| Crystal | Symmetry | Case | Functional | Remark | Result |
|---|---|---|---|---|---|
| Pd4Au3Sn2 | C2/m | (010) surface, 4.1 Å film | PBEsol | doubtful | electronic density of states near the Fermi level (within about 0.2 eV) 0.455 states/eV per atom |
| CaHfNi2 | P4/mmm | (110) surface, 6.8 Å film | r²SCAN | - | electronic density of states near the Fermi level (within about 0.2 eV) 0.637 states/eV per atom |
| Sr3CaZn2 | P4/mmm | - | HSE12s | - | electronic density of states near the Fermi level (within about 0.2 eV) 0.753 states/eV per atom |
| SnPd2Ti | - | film, in (110) orientation,, about 9 Å thick, with Pt for the outermost Pd | r²SCAN | - | electronic density of states near the Fermi level (within about 0.2 eV) 0.680 states/eV per atom |
| PdMoTiHf(110) slab | P4mm, #99 | 4.6 Å film | mBEEF | - | electronic density of states near the Fermi level (within about 0.2 eV) 1.016 states/eV per atom |
| Ag7Au3(100) slab | C2/m, #12 | 7.9 Å film | HSE06 | - | electronic density of states near the Fermi level (within about 0.2 eV) 0.256 states/eV per atom |
| Cu2AgPt(110) slab | P4/mmm, #123 | 7.9 Å film | r2SCAN+SOC | doubtful | electronic density of states near the Fermi level (within about 0.2 eV) 0.485 states/eV per atom |
| Ni8Ti | I4/mmm, #139 | - | PBEsol | - | electronic density of states near the Fermi level (within about 0.2 eV) 1.204 states/eV per atom; spin polarisation near the Fermi level -45.06 %; Hill-averaged shear modulus GH 98.46 GPa; Young's modulus (Voigt–Reuss–Hill average) 257.5 GPa; elastic stiffness coefficient c11 382.4 GPa; elastic stiffness coefficient c12 101.2 GPa |
| Ni2PdPt | - | film, in (11-20) orientation,, about 8 Å thick, with Co for the outermost Pd | r²SCAN | - | electronic density of states near the Fermi level (within about 0.2 eV) 0.858 states/eV per atom; spin polarisation near the Fermi level -67.47 %; maximum spin magnetic moment on a single atom 2.243 Bohr magnetons |
| Ir2HfSc(110) slab | P4/mmm, #123 | 8.8 Å film | TM | doubtful | electronic density of states near the Fermi level (within about 0.2 eV) 0.629 states/eV per atom |
| Cu2YSi2(100) slab | I4/mmm, #139 | 3.9 Å film | LDA | - | electronic density of states near the Fermi level (within about 0.2 eV) 0.382 states/eV per atom |
| Ga2Ni2Ba(100) slab | I4/mmm, #139 | 4.2 Å film | r2SCAN+rVV10 | doubtful | electronic density of states near the Fermi level (within about 0.2 eV) 0.701 states/eV per atom |
| YTe2(100) slab | P4/nmm, #129 | 15.3 Å film | r²SCAN | doubtful | electronic density of states near the Fermi level (within about 0.2 eV) 0.278 states/eV per atom |
| CrHf2N3 | Immm, #71 | - | N12 | - | electronic density of states near the Fermi level (within about 0.2 eV) 0.349 states/eV per atom; spin polarisation near the Fermi level -27.47 %; maximum spin magnetic moment on a single atom 2.164 Bohr magnetons |
| MoWNbTa(110) slab | P4mm, #99 | 4.5 Å film | r²SCAN | - | electronic density of states near the Fermi level (within about 0.2 eV) 1.326 states/eV per atom |
| Ti2NbRu3 | - | (110) film, about 9 Å thick ({110} on the underlying cubic axes), with Al for the outermost Ru | r²SCAN | - | electronic density of states near the Fermi level (within about 0.2 eV) 0.523 states/eV per atom |
| TiIrZn2 | F-43m | (110) surface, 12.9 Å film | optPBE-vdW | doubtful: the cells may differ in a second way, such as a distortion that only some of them made, so their differences needn't come from the stated change | electronic density of states near the Fermi level (within about 0.2 eV) 0.674 states/eV per atom |
| WTi3(001) slab | Cmcm, #63 | 8.8 Å film | WC | - | electronic density of states near the Fermi level (within about 0.2 eV) 1.390 states/eV per atom |
| AuCu2Zn | I4/mmm | - | r2SCAN-L | - | electronic density of states near the Fermi level (within about 0.2 eV) 0.282 states/eV per atom; average Fermi velocity 11.79 10⁵ m/s |
| Pd2Ni2Zn3 | R-3m | (10-11) surface, 7.0 Å film | r²SCAN | - | electronic density of states near the Fermi level (within about 0.2 eV) 0.497 states/eV per atom |
| Ti2CaN3(100) slab | Immm, #71 | 9.9 Å film | PBEsol | - | electronic density of states near the Fermi level (within about 0.2 eV) 0.424 states/eV per atom |
| Cu2Au3(001) slab | C2/m, #12 | 8.9 Å film | optB88-vdW | doubtful: the k-mesh, or the interpolation on it, may be too coarse | electronic density of states near the Fermi level (within about 0.2 eV) 0.271 states/eV per atom |
| GaAu | - | film, in (10-10) orientation,, about 10 Å thick | vdW-DF-cx | - | electronic density of states near the Fermi level (within about 0.2 eV) 0.423 states/eV per atom |
| ZrAuCu | I4mm | (100) surface, 3.4 Å film | r2SCAN+SOC | doubtful | electronic density of states near the Fermi level (within about 0.2 eV) 0.436 states/eV per atom |
| MgPt2Zn2Ga2 | R-3m | (11-20) surface, 4.3 Å film | BEEF-vdW | - | electronic density of states near the Fermi level (within about 0.2 eV) 0.484 states/eV per atom |
| Mg4ZnGa | - | (110) film, about 12 Å thick, with Si for the outermost Ga | r²SCAN | doubtful | electronic density of states near the Fermi level (within about 0.2 eV) 0.311 states/eV per atom |
| Nb3MoCN2 | Immm | (010) surface, 10.9 Å film | PBEsol | - | electronic density of states near the Fermi level (within about 0.2 eV) 0.454 states/eV per atom |
| Ti3Sn | Cmcm | (010) surface, 15.6 Å film | rev-vdW-DF2 | - | electronic density of states near the Fermi level (within about 0.2 eV) 1.223 states/eV per atom |
| CuIr | P4/nmm, #129 | - | r²SCAN | - | electronic density of states near the Fermi level (within about 0.2 eV) 0.642 states/eV per atom; average Fermi velocity 3.671 10⁵ m/s |
| CuNiCoTi | - | film, in (110) orientation,, about 8 Å thick, with Mo for the outermost Cu | HSE06 | - | electronic density of states near the Fermi level (within about 0.2 eV) 0.557 states/eV per atom |
| Al2Zn4Sc3(010) slab | C2/m, #12 | 8.6 Å film | BEEF-vdW | - | electronic density of states near the Fermi level (within about 0.2 eV) 0.939 states/eV per atom |
| FeScSi | I4/mmm, #139 | - | HISS | - | electronic density of states near the Fermi level (within about 0.2 eV) 0.162 states/eV per atom |